First-principles data

Calculations on CHOH* splitting into CH* and OH* on the (110) facet of D0₂₃-ZrAl3, Al-terminated with rev-vdW-DF2 yield a C-O bond length in the transition state (breaking bond) of 1.88 Å, a magnitude of the TS imaginary frequency with the slab atoms held fixed of 317 cm-1, a net Bader charge of the adsorbate at the transition state of -1.72 e and a ZPE correction to E_a,fwd of -0.04 eV.